First-principles data

Task: estimate the AM05 result for Co2PdSi2 in P4/mbm.
Answer: DOS within ~0.2 eV of EF 0.545 states/eV per atom

Q: What does r2SCAN+D3(BJ) give for MoNb2TaS8 in #25 (+1% strain along the [100] axis, no transverse cell relaxation)?
A: The DOS within ~0.4 eV of EF is 0.538 states/eV per atom, the E_strain is 1.075 meV per atom and the tension-positive uniaxial stress is 1.954 GPa.

Q: What does CHGNet 0.3.0 (machine-learned potential) give for SiSn in #164 (-1% uniaxial deformation along [11-20])?
A: The E_strain is 0.424 meV per atom and the tension-positive uniaxial stress is -0.519 GPa.

Task: estimate the SevenNet-l3i5 (machine-learned potential) result for OsBaF6 in #148 (remark: without LO-TO splitting).
Answer: maximum zone-center phonon frequency (no LO-TO splitting) 602 cm-1

Q: What does SevenNet-0 (machine-learned potential) give for Ag3AuSr4 in #25?
A: The formation enthalpy is -0.45 eV per atom.

Q: What does HSE06+D3(BJ) give for C6H10Cl4N4Pd in #2 (remark: doubtful)?
A: The electron effective mass is 2.23 m₀.

Task: estimate the PBEsol result for Zn4HgSeTe4 in #8 (at 6 GPa).
Answer: cell volume per atom 25.4 Å^3/atom

Q: What does LDA give for SnGe in #12 (remark: doubtful)?
A: The average Fermi velocity is 8.620 10⁵ m/s.

Task: estimate the r2SCAN result for H4Pb2CuO4Cl2 in #99.
Answer: unit-cell edge length a 5.871 Å, lattice constant c 5.512 Å, D_calc 5.392 g cm⁻³ and mean nearest-neighbour distance 1.506 Å
When it is measured, a = 5.87, c = 5.494 Å (diaboleite) and the density is 5.42 g/cm³ (diaboleite, single crystal, microbalance).

Q: What does rVV10 give for MoV2S2Se4 in #156?
A: The reflectivity at 589 nm is 42.62 %, the n(589 nm) is 4.271, the extinction coefficient at 589 nm is 1.410, the n(193 nm) is 1.121 and the extinction coefficient at 193 nm is 1.654.

Task: estimate the SCAN result for Sc3TiO in Pm-3m (remark: not the ground state).
Answer: DOS within ~0.2 eV of EF 0.836 states/eV per atom and spin polarisation near the Fermi level -36.02 %

Q: What does PBEsol+SOC give for SnAl2Fe3 in #164?
A: The DOS within ~0.2 eV of EF is 1.010 states/eV per atom, the maximum local spin moment is 0.443 μ_B and the maximum on-site orbital magnetic moment (absolute value) is 0.027 μ_B.

Task: estimate the PBEsol result for Sn2FeBa3O9 in #164 (at 2.5 GPa).
Answer: DOS within ~0.4 eV of EF 0.141 states/eV per atom, spin polarisation near the Fermi level 30.79 % and maximum local spin moment 3.027 μ_B

Q: What does r2SCAN give for RhMo in #65?
A: The formation enthalpy is -0.11 eV per atom.

Task: estimate the PET-MAD-S 1.6 (machine-learned potential) result for SrBa4Te5 in #166.
Answer: wavenumber of the lowest-lying optical phonon at the Brillouin zone centre (negative if imaginary) 35.20 cm-1

Q: What does SevenNet-l3i5 (machine-learned potential) give for Ag3Mn in #221 (remark: not the ground state)?
A: The VRH shear modulus G is 23.79 GPa, the polycrystalline Young's modulus (Hill) is 66.22 GPa, the C11 is 121.9 GPa, the C12 is 92.36 GPa, the C44 is 32.71 GPa and the Voigt-Reuss-Hill Poisson ratio ν_VRH is 0.392.